| Compound | Space group | System | Theory | Result |
|---|---|---|---|---|
| tetragonal Pb2LiCuS2F2 | P-4m2 | (001)-plane biaxial strain: -1.2% | PBE0-1/3 | calculated lowest direct bandgap 3.401 eV |
| monoclinic CaMg5Se6 | C2/m | +1.6% biaxial strain in (100), no Poisson relaxation | DFT-HSE06 | average electron effective mass 0.34 mₑ |
| tetragonal MnFe5Ga4 | P4/mmm | shear strain of +2.25% between the [100] and [001] directions | SevenNet-l3i5 (machine-learned potential) | strain energy E_s 1.739 meV/atom; stress in shear 2.000 GPa |
| hexagonal BaSi2 | P6/mmm | - | rev-vdW-DF2 | density of states N(E) averaged over approximately E_F ± 0.2 eV 0.618 states/eV per atom; avg. Fermi velocity v_F 5.318 10⁵ m/s |